AlScSe2Br2 (space group P-3m1, #164), element: Se / r2SCAN, with a core hole / average Se 3d5/2 binding energy (core-hole method): 53.43 eV / largest Se 3d5/2 core-level shift between any two sites: 2.51 eV
Bi2Ba2LiNa (space group P-6m2, #187) / r2SCAN+rVV10 / largest principal effective mass of holes: 0.51 m_0 / energy separation between the highest and second-highest valence bands at the VBM k-point: 0.31 eV / closest approach in energy of the next band to the lowest conduction band in the vicinity of the CBM: 0.88 eV / closest approach in energy of the top valence band to the next lower band around the VBM: 0.22 eV / max(⟨me*⟩, ⟨mh*⟩): 0.34 m_0 / contrast in directionality between electrons and holes: 12.0
BeLiSb (space group F-43m, #216) / PBEsol / magnetic moment: 0.00 μB per atom
Ru2LaSi2 (space group P4/nmm, #129) / r2SCAN / computed band gap: 0.00 eV; vs experiment: Ru2LaSi2 (ThCr2Si2 type, I4/mmm): band gap = 0 eV (a metal, no gap)
ZrHg2F8 (space group I-42m, #121) / self-consistent phonons (a learned potential corrected by r2SCAN, on DFT's structure as the potential relaxed it when warm) / lowest static phonon frequency among unit-cell-doubling modes at room temperature from SCPH using an r²SCAN-corrected interatomic potential: -28 cm-1 / lowest static optical phonon frequency at Γ (SCPH, r²SCAN-corrected potential, 300 K): 3 cm-1 / lowest static mode wavenumber in the superlattice at room temperature from SCPH using an r2SCAN-corrected machine-learned force field: -28 cm-1 / anharmonicity measure σ at room temperature from SCPH with an r2SCAN-corrected potential: 0.39
Bi2NiHf (space group P3m1, #156) / LDA / magnetic moment: 0.00 μB per atom
WOBr3 (space group C2/m) / r2SCAN / mean atomic volume: 27.1 Å^3/atom
AlCdCl4 (space group P-1, #2) / r2SCAN+D4 / ΔHf: -1.58 eV/atom
chalcopyrite cadmium silicon arsenide (space group I-42d, #122) / a calculation of effective masses (r2SCAN on HSE06's structure, without spin-orbit coupling) / lowest hole effective mass in any crystal direction: 0.18 m_0 / largest principal effective mass of holes: 0.46 m_0 / energy separation between the highest and second-highest valence bands at the VBM k-point: 0.27 eV / closest approach in energy of the next band to the lowest conduction band in the vicinity of the CBM: 0.32 eV / closest approach in energy of the top valence band to the next lower band around the VBM: 0.20 eV / direction-averaged effective mass of electrons or holes, whichever is heavier (r2SCAN): 0.30 m_0
Ba2ThMn2As4 (space group C2/m) / r2SCAN / ρ: 6.15 g/cm3 / formation energy with respect to competing phases: 38 meV per atom / cohesive energy of the solid: 4.33 eV/atom
ordered AgTe1.25Se0.75 (space group P-3m1, #164) / r2SCAN+rVV10, from the optical spectrum / Drude plasma frequency: 5.23 eV
PtS2 (platinum disulfide) (space group Pnnm, #58) / r2SCAN / magnetic moment: 0.00 μB per atom
Sc3In (space group Fm-3m) / PBE / computed band gap: 0.00 eV
In2Ag (space group P-3m1, #164) / PBEsol / ΔHf: 0.00 eV/atom
NaAu2Al (space group P63/mmc) / r2SCAN+rVV10 / ρ: 9.82 g/cm3 / formation energy with respect to competing phases: 61 meV per atom / cohesive energy of the solid: 3.43 eV/atom / density of states at the Fermi level: 0.38 per eV per atom
RbTlCl (space group Pmma) / r2SCAN+rVV10 / magnetic moment: 0.00 μB per atom